First-principles data

- SnPt2SeS2 [C2/m]: DFT-PBEsol bulk modulus 44 GPa
- Fe₃Mn₁₃ [Amm2]: DFT-PBEsol (remark: doubtful) bulk modulus 201 GPa
- NbBiBa₂O₆ [C2/m]: MACE-MPA-0 (machine-learned potential) bulk modulus 126 GPa
- NiFe₂Rh₆Ti₃ [C2/m]: PET-OMat-S (machine-learned potential) bulk modulus 147 GPa
- U2Mn [P6/mmm]: DFT (r2SCAN) (remark: doubtful) bulk modulus 124 GPa
- PbIn₃Ru₂ [Pmma]: DFT-PBEsol bulk modulus 107 GPa
- 2H-WS2 [P63/mmc]: r2SCAN+rVV10 bulk modulus 61 GPa [experimental value: bulk modulus 61 GPa]
- ZnAu₃Sc₄ [P4/mmm]: BEEF-vdW bulk modulus 88 GPa
- In₅CaO₈ [F-43m]: MACE-MPA-0 (machine-learned potential) bulk modulus 111 GPa
- Mn3Co4Ga [P4/mmm]: SevenNet-l3i5 (machine-learned potential) bulk modulus 87 GPa
- P₈TeSe₁₁ [P1]: MACE-MPA-0+D3(BJ) (machine-learned potential) bulk modulus 20 GPa
- CdHg3Ge2Si2P8 [C2]: PET-OMAD-S (machine-learned potential) bulk modulus 74 GPa
- Zr2Hf2S7Se [Cm]: MACE-MPA-0 (machine-learned potential) bulk modulus 37 GPa
- CaSr₂BaTe₄ [P2/m]: DFT-PBEsol bulk modulus 36 GPa
- AlTi₂ScO₆ [R3]: SevenNet-l3i5 (machine-learned potential) bulk modulus 197 GPa
- CoAlCu₁₀ [P-62m]: MACE-MPA-0 (machine-learned potential) bulk modulus 134 GPa
- Zn₂Ge [Fm-3m]: MACE-MPA-0 (machine-learned potential) bulk modulus 61 GPa
- Lu2ScAgO6 [P-1]: SevenNet-0 (machine-learned potential) bulk modulus 136 GPa
- AlGaRh₂Fe₂Ti₂ [P-4m2]: DFT-PBEsol bulk modulus 217 GPa
- CaSnN2 [Pmmn]: PET-OMat-S (machine-learned potential) bulk modulus 90 GPa
- InCuCo [I4mm]: BEEF-vdW bulk modulus 117 GPa
- Li₅NaS₆ [R32]: SevenNet-0 (machine-learned potential) bulk modulus 32 GPa
- Sc₄P₃Bi [Pm-3m], with the lattice vectors of Y₄P₃Bi: DFT (r2SCAN) bulk modulus 40 GPa
- Mg₃GeS₂Se₂ [Cmmm]: PET-OMat-S (machine-learned potential) bulk modulus 65 GPa